Pb3C2Ge (P3m1, No. 156), +1.5% [0001] uniaxial strain; GGA-PBEsol; D(E) averaged from about 0.2 eV below to about 0.2 eV above E_F 0.244 states/eV per atom; E(ε) − E(0) 1.285 meV atom⁻¹; axial stress under uniaxial loading (tensile positive) 0.983 GPa
zinc-blende AlAs, under biaxial strain of +1.6% in the (110) plane, other dimensions fixed; GW (G₀W₀@PBEsol); computed energy gap 1.92 eV [lab value: unstrained AlAs (F-43m): band gap = 2.16 eV (298 K)]